First-principles data

Within r2SCAN meta-GGA, hexagonal VTi3N4 (P63/mmc) is found to have a max. atomic moment of 0.88 μB, a saturation magnetic polarisation Js of 0.00 T, a magnitude of the spin polarization at the Fermi level of 0.00 % and an E(lowest non-FM order) − E(FM) of -42 meV per magnetic atom.
rhombohedral Fe6MoTi2 (R-3m) was studied in r2SCAN meta-GGA, where its max. atomic moment equals 2.62 μB, its saturation magnetic polarisation Js equals 1.26 T and its magnitude of the spin polarization at the Fermi level equals 20 %.
Within r2SCAN+U+rVV10, AlTiSe3 (P21/m) (remark: the magnetic order is undecided) is found to have a max. atomic moment of 0.91 μB, a saturation magnetic polarisation Js of 0.10 T and an E(lowest non-FM order) − E(FM) of 0.0 meV per magnetic atom.
Within r2SCAN meta-GGA, tetragonal ZrAgO3 (I4/mmm) (remark: the magnetic order is undecided) is found to have a max. atomic moment of 0.30 μB, a saturation magnetic polarisation Js of 0.13 T, a magnitude of the spin polarization at the Fermi level of 46 % and an E(lowest non-FM order) − E(FM) of 0.0 meV per magnetic atom.
TiFeAl (Cmcm) was studied in DFT (PBEsol), where its max. atomic moment equals 1.32 μB, its saturation magnetic polarisation Js equals 0.25 T, its magnitude of the spin polarization at the Fermi level equals 1 % and its E(lowest non-FM order) − E(FM) equals 8 meV per magnetic atom.
monoclinic IrCuO3 (P2/m) was studied in r2SCAN meta-GGA, where its max. atomic moment equals 0.56 μB, its saturation magnetic polarisation Js equals 0.00 T, its magnitude of the spin polarization at the Fermi level equals 1 % and its E(lowest non-FM order) − E(FM) equals -40 meV per magnetic atom.
Within r2SCAN+U+rVV10, monoclinic Fe6O11H4 (C2) is found to have a max. atomic moment of 3.97 μB, a saturation magnetic polarisation Js of 0.00 T and an E(lowest non-FM order) − E(FM) of -216 meV per magnetic atom.
Within r2SCAN+U, rhombohedral Sn3Ni2O8 (R-3m) is found to have a max. atomic moment of 1.72 μB, a saturation magnetic polarisation Js of 0.00 T and an E(lowest non-FM order) − E(FM) of -71 meV per magnetic atom.
Within r2SCAN+U, monoclinic Ni2CuO3 (C2/c) is found to have a max. atomic moment of 1.64 μB and a saturation magnetic polarisation Js of 0.00 T.
Within r2SCAN meta-GGA, hexagonal V3Mg2S5 (P-6m2) is found to have a max. atomic moment of 2.31 μB, a saturation magnetic polarisation Js of 0.00 T and an E(lowest non-FM order) − E(FM) of -295 meV per magnetic atom.
Within r2SCAN meta-GGA, monoclinic Cr4ZnN3 (C2/m) is found to have a max. atomic moment of 2.36 μB, a saturation magnetic polarisation Js of 0.00 T, a magnitude of the spin polarization at the Fermi level of 0.00 % and an E(lowest non-FM order) − E(FM) of -220 meV per magnetic atom.
Within r2SCAN+rVV10, monoclinic NiYLaS5 (C2/m) (remark: the magnetic order is undecided) is found to have a max. atomic moment of 1.38 μB, a saturation magnetic polarisation Js of 0.00 T, a magnitude of the spin polarization at the Fermi level of 0.00 % and an E(lowest non-FM order) − E(FM) of -85 meV per magnetic atom.